According to DFT-r2SCAN, Mg$_{2}$NiSO$_{3}$ (#38) (remark: doubtful: the cell and its end members may not have kept one structure) has an energy of mixing from Mg2NiO4 and Mg2NiS4 in the Cmmm structure of -5.753 meV/atom.